substitutional F at the O site in low-density amorphous InGaZnO₄ (ρ = 5.53 g/cm³), parent site O, CN = 4: Ga (1.91 Å), Zn (2.01, 2.03, 2.19 Å) by DD-PBE0 (remark: a learned potential made the glass; not checked against measurements; one site in one model) -> Fermi level, counted upwards from the conduction band minimum, at which the ion takes two electrons and parts into a neutral O vacancy and a distant ion (charge +1) 0.05 eV